* monoclinic indium gallium aluminum antimonide In2GaAl2Sb5 in Cm, no. 8, -4.5% biaxial (001) strain at constant perpendicular cell length: PET-MAD-S 1.6 (machine-learned potential) energy difference ΔE with respect to the unstrained lattice 47.26 meV per atom, average in-plane stress (tensile positive) -5.881 GPa
* tetragonal intermetallic CePdGa6 in P4/mmm, no. 123: MS2 volume 18 A^3/atom
* hexagonal AgBSi in P63/mmc, no. 194: DFT (PBEsol) unit-cell parameter a 3.431 Å, lattice parameter c 8.092 Å, calculated density 5.909 g cm⁻³, mean nearest-neighbour distance 2.264 Å
* tetragonal strontium calcium ruthenium oxide SrCaRu2O6 in I-42m, no. 121: DFT (PBEsol) volume 12 A^3/atom
* trigonal intermetallic CoAl2 in P-3m1, no. 164, 8 GPa: DFT-LDA D(E) averaged from about 0.2 eV below to about 0.2 eV above EF 0.649 states/eV per atom, largest local spin magnetic moment μ_spin 0.073 μ_B
* hexagonal intermetallic RbLi4La in P6/mmm, no. 191: DFT (PBEsol) volume 35 A^3/atom
* tetragonal hafnium tungsten cobalt silicide HfWCoSi2 in I-4m2, no. 119, +1.5% biaxial strain parallel to (001): PET-OMat-S (machine-learned potential) volume 15 A^3/atom
* PdC in Fm-3m: DFT (PBE) theoretical band gap 0.0 eV